{"formula": "MoV2", "case": "(110) slab, with a thickness of about 11 Å", "xc": "rev-vdW-DF2", "N(E) within ~0.2 eV of EF [states/eV per atom]": 1.063}
{"formula": "PdPtZrSc", "case": "(110) slab, with a thickness of about 9 Å", "xc": "PBEsol", "calculated electronic band gap [eV]": 0.00}
{"formula": "AlIn3P2Sb2", "sg": "Cmm2", "case": "Sn_Sb center, 1 of 8 replaced", "xc": "PBEsol", "ΔE_sub [eV]": 0.84}
{"formula": "In3GaPSb3", "sg": "R3m", "case": "neutral Sb vacancy (next to 4 In), 32-atom cell", "xc": "HSE06", "N(E) within ~0.4 eV of EF [states/eV per atom]": 0.118}
{"formula": "Zn3BeTeS3", "sg": "R3m", "xc": "HSE06", "ΔHf [eV/atom]": -0.82}
{"formula": "Zr5BSn3", "sg": "P63/mcm", "case": "neutral v_Sn center, 36 atoms per supercell", "xc": "HSE06", "N(E) within ~0.4 eV of EF [states/eV per atom]": 0.548}
{"formula": "Al3InBAs5", "sg": "R3m", "case": "(11-20) surface plane, 5.9 Å thin film", "xc": "r²SCAN", "valence band maximum below the vacuum level [eV]": 4.84}
{"formula": "ZnCd7S7Te", "sg": "R3m", "case": "neutral v_S center (site 6 of 7), 48 atoms per supercell", "xc": "r²SCAN", "calculated energy gap between occupied and unoccupied states [eV]": 0.101}
{"formula": "AcMnOTe2", "sg": "C2/m", "case": "neutral O vacancy, 30-atom cell", "xc": "PBEsol", "remark": "not the ground state", "N(E) within ~0.4 eV of EF [states/eV per atom]": 0.386, "near-EF spin polarization [%]": 8.77, "M_tot per cell [μ_B]": 24.66, "largest local magnetic moment (spin contribution) [μ_B]": 3.826}
{"formula": "ordered Sn0.5Ge2.5C", "sg": "P1", "case": "neutral v_Sn center, 32 atoms per supercell, pure elements as reference", "xc": "r²SCAN", "formation enthalpy [eV]": 2.76}
{"formula": "CuIr4RuW2", "sg": "P3m1", "case": "(11-20) surface plane, 4.1 Å thin film", "xc": "HSE06", "calculated electronic band gap [eV]": 0.00}
{"formula": "Zn2IrMg2", "sg": "C2/c", "case": "(100) surface plane, 9.1 Å thin film", "xc": "PBEsol", "N(E) within ~0.2 eV of EF [states/eV per atom]": 0.432}
{"formula": "Sn4Au2Pd", "sg": "C2/m", "case": "(110) surface plane, 11.7 Å thin film", "xc": "PBEsol", "surface energy [J/m^2]": 0.88}
{"formula": "Pt4Ca3Si2", "sg": "C2/m", "case": "As_Si center, 1 of 6 replaced", "xc": "r2SCAN+rVV10", "N(E) within ~0.4 eV of EF [states/eV per atom]": 0.435}
{"formula": "2H delafossite AlAgO2", "measured": "AlAgO2 (orthorhombic β, Pna21): band gap 2.95 eV", "xc": "HISS", "calculated maximum gap around the Fermi energy [eV]": 3.719, "calculated energy gap between occupied and unoccupied states [eV]": 3.719}
{"formula": "SnGe3S2Se2", "sg": "Cm", "xc": "evGW0@r2SCAN", "calculated maximum gap around the Fermi energy [eV]": 1.269, "calculated energy gap between occupied and unoccupied states [eV]": 1.269}